Computed values

Al4P2AsSb (Pmm2), +1.5% uniaxial strain along [100], other dimensions held by PBE -> strain energy 2.032 meV atom⁻¹, tension-positive uniaxial stress 1.867 GPa
hexagonal ZnTiO3, -2.4% biaxial strain in the (11-20) plane by PBEsol -> strain energy 11.80 meV atom⁻¹, mean biaxial stress (tension positive) -7.509 GPa